Task: estimate the PBEsol on HSE06 geometries result for Ni at an interstitial site (Ni$_{i}$) in alpha-Al$_2$O$_3$ (space group R-3c) (charge +2, spin 1, about S6 symmetry, nucleus: Ni with 6 O at 1.97 Å and 2 Al at 2.24 Å, part of the defect and with the most spin) (remark: not checked against measurements).
Answer: C$_Q$(⁶¹Ni) -0.01 MHz

Task: estimate the optB88-vdW//rev-vdW-DF2 result for Ti(CH3CH(CH3)O)4 adsorbed on Si-terminated C54-TiSi2(111) precovered with 2.8 CH3CH(CH3)O per nm² (1.82 nm² cell) (remark: the same calculation in rev-vdW-DF2 missed its lab check on clean surfaces; the surface itself rearranges; the search may have missed a lower arrangement of the layer; the clean surface was searched harder than the layer; it binds differently on the clean surface).
Answer: change in adsorbate binding energy from the clean surface (positive = weakened, negative = strengthened) 0.77 eV

Q: What does r2SCAN+rVV10 give for Y–Gd co-doped polar o-phase HfO$_2$ (Pca2_1) with Y on 6.25% and Gd on 6.25% of cation sites, compensated by vacancies on 3.12% of O sites (cell relaxed to zero stress, single Hf$_{28}$Y$_2$Gd$_2$O$_{62}$ SQS, all units switched together through Pbcm, oxygen penetrating the cation planes) (remark: not checked against measurements)?
A: The transition-state energy for polarization switching, relative to the initial polar state is 181.4 meV per formula unit, the E$_{reversed}$ − E$_{initial}$ (dopants fixed in place) is 23.1 meV per formula unit and the ½ΔP on switching, c-axis component is 69.5 μC cm⁻².

Task: estimate the harmonic transition-state theory on rev-vdW-DF2 result for O$_2$(ads) → 2 O(ads) on Ir(111) covered with 7.8 CO nm⁻² (simulation cell of 1.03 nm² in the surface plane) (remark: this method missed its lab check on clean surfaces' barriers; any barrier to entering the layer is left out).
Answer: log10(s$_r$) at 300 °C, with s$_r$ the reactive sticking coefficient without blocking by the layer 0.0

Q: What does HISS give for V_Al near the Al$_2$O$_3$/Al$_{0.25}$Ga$_{0.75}$N(0001) interface (3.4 Å into the Al$_{0.25}$Ga$_{0.75}$N from interface 1 (Ga-face (0001) Al$_{0.25}$Ga$_{0.75}$N against Al$_2$O$_3$), site bonded to 4 N) (remark: one site in one model; a broken-symmetry spin state; the same calculation in HSE06 missed its lab check)?
A: The energy of the +1/0 transition level relative to the valence-band edge of Al$_{0.25}$Ga$_{0.75}$N is 1.42 eV.

Task: estimate the HSE result for a Ga vacancy near the SiO$_2$ interface on both polar faces of GaN (3.3 Å into the GaN from interface 1 (Ga-face (0001) GaN against SiO$_2$), site bonded to 4 N) (remark: one site in one model; one charge is only metastable; the defect moves or rebonds away from this site; not converged with the cell's size; this method missed its lab check).
Answer: Franck–Condon (vertical) charge transition level, +4 → +3, above the GaN valence band edge 0.65 eV, relaxation energy after the vertical transition from charge +4 to +3 0.86 eV and mass-weighted atomic displacement on charge capture or emission, ΔQ (+4/+3) 2.6 amu^½ Å

Q: What does LAK on r2SCAN geometries give for the O atom (of those within 4 Å) whose 1s level changes most at an O vacancy (charge +2) in a-In-Zn-O (cation ratio In:Zn = 1:5) (remark: such values missed their lab check; a learned potential made the glass; some sites aren't minima in HSE06; some sites include a lasting rearrangement of the glass)?
A: The ¹⁷O NMR quadrupolar coupling magnitude abs(C_Q), averaged over 25 sites is 2.42 MHz, the smallest absolute ¹⁷O NQCC (C_Q) of 25 oxygen sites is 1.22 MHz, the maximum magnitude of the ¹⁷O quadrupolar coupling constant C_Q over 25 sites is 5.45 MHz, the 1σ spread in the magnitude of C_Q(¹⁷O) across 25 sites is 0.98 MHz, the average absolute ¹⁷O quadrupole coupling constant C_Q for the 3 sites where O is bonded to 2 In and 2 Zn is 2.86 MHz and the average absolute ¹⁷O quadrupole coupling constant C_Q for the 11 sites where O is bonded to 1 In and 3 Zn is 2.45 MHz.

Task: estimate the PBEsol ΔSCF on HSE06 geometries result for an N atom (bonded to 4 Ga at 1.91 to 1.97 Å; 2.4 Å from the defect's centre; 4.3 Å into the GaN from the interface at the Ga face (0001) of GaN) at interstitial H (charge -1; 2.9 Å into the GaN from the interface at the Ga face (0001) of GaN) in a stack of pseudomorphic Al$_{0.25}$Ga$_{0.75}$N/GaN(0001) (remark: atoms' shifts narrowly missed their lab check; one small model of the interface; the alloy is an ordered stand-in).
Answer: N 1s CLS vs. the mean BE in the defect-free GaN interior -0.72 eV, initial-state part of ΔE$_B$(N 1s) w.r.t. the mean E$_B$ of interior sites in GaN with the defect absent -0.69 eV and final-state contribution to the N 1s binding-energy shift relative to the mean line inside defect-free GaN -0.03 eV

Task: estimate the r2SCAN+rVV10//rev-vdW-DF2 result for N$_2$H$_4$* dissociation to NH$_2$NH* and H* on the Mo(321) surface at a Cp precoverage of 2.4 nm⁻² (simulation cell of 1.67 nm² in the surface plane) (remark: the same calculation in rev-vdW-DF2 missed its lab check on clean surfaces' barriers; the layer has a lower arrangement that the search missed; the clean surface's cell may differ in width).
Answer: transition-state energy relative to that on the clean surface, both referenced to the gas phase 0.16 eV

Q: What does ωB97X-D3(BJ) give for the reactant complex of the gas-phase ligand exchange ScCp2Cl + Al(CH3)3 → Sc(CH3)Cp2 + Al(CH3)2Cl (2S+1 = 1)?
A: The entropy relative to the separated reactants at 298 K and 1 bar is -204.5 J/(mol K), the additional inter-reactant C–Al bond distance is 2.31 angstrom, the Mayer bond order of the additional C–Al bond between the two reactants is 0.30 and the net Hirshfeld charge on the first reactant moiety is 0.07 e.

Task: estimate the r2SCAN+rVV10 result for the short-circuited Rh/o-Hf$_{0.5}$Zr$_{0.5}$O$_2$/Rh heterostructure (polar Pca2_1 phase, all layers (111)-oriented) (6 cation planes thick, ordered alloy, fcc Rh strained to fit the film, abrupt single-domain model, polarization counted from cubic fluorite, polarized from bottom to top, with one O vacancy just under cation plane 2 from the bottom (by its place in the cubic fluorite), on a site that is threefold in the bulk, one per 45 Å², neutral cell) (remark: not checked against measurements; the defect may be spread over several sites).
Answer: defect-induced Bader electron gain of the bottom electrode's own atoms 0.89 and number of electrons donated by the defect to the top electrode's own atoms (Bader analysis) 0.03

Task: estimate the HSE06 on r2SCAN geometries result for a Ga atom (with a share of the trapped electrons; neighbours O at 1.86, 1.90 and 1.96 Å; nearest metal Ga at 2.62 Å; 1.41 Å from the defect) at an O vacancy (charge 0; the missing O was bonded to 1 In and 2 Ga; nearest metals Ga at 1.3 Å, Ga at 1.4 Å, In at 2.6 Å, Ga at 3.3 Å and In at 3.7 Å) in a-In-Ga-O (cation ratio In:Ga = 1:5) (remark: such values missed their lab check; a learned potential made the glass).
Answer: ⁷¹Ga QCC (C_Q) -24.2 MHz and electric field gradient asymmetry parameter 0.53